CsOs2O6 (No. 141), neutral interstitial osmium, pure-element reservoirs, 36-atom supercell
functional: DFT-PBEsol
formation energy E_f: 3.86 eV

rutile-type MnF2, neutral manganese vacancy, 24-atom supercell, Mn-rich conditions
functional: MS2
remark: doubtful: it includes the strain energy of another functional's geometry
formation energy E_f: 3.19 eV